With r2SCAN+rVV10 with HSE06 band edges, we obtain for substitutional terbium on the indium site in luzonite-type In0.25Ga0.75As (under the most favorable growth conditions for the defect) a defect formation energy with EF halfway between the VBM and CBM of 2.40 eV.

Calculations on PtBi3O7 (110) [C2221] (top layer 2 Bi, then 2 O) with r²SCAN yield a γ_surf of 0.71 J/m^2.